{"formula": "non-crystalline InGaZnO4 formed by cooling at 3 kelvin per picosecond", "case": "H atom (neighbours In at 1.78 Å (which has 4 O), Ga at 1.88 Å (4 O); nearest O at 2.27 and 2.56 Å) at interstitial H (charge -1; as H on metal; nearest metals In at 1.8 Å, Ga at 1.9 Å, Ga at 2.5 Å, Ga at 2.8 Å and In at 3.8 Å)", "xc": "HSE06 on r2SCAN geometries", "remark": "such values missed their lab check, which had only other elements; a learned potential made the glass; usually not the lowest form at this charge; includes a lasting rearrangement of the glass", "quadrupolar coupling C_Q(²H) [MHz]": 0.060, "electric field gradient asymmetry parameter": 0.34}